Calculated properties

TM run on Ag2CuO4P (space group P1), neutral point defect V_Ag (5-fold site), 32-atom cell finished: theoretical widest gap near the Fermi level = 0.203 eV, theoretical gap between filled and empty levels = 0.000 eV
r²SCAN run on Ge4Pd3 (space group R-3m), (11-20) slab, 7.9 Å film finished: density of states within about 0.2 eV of the Fermi level = 0.456 states/eV per atom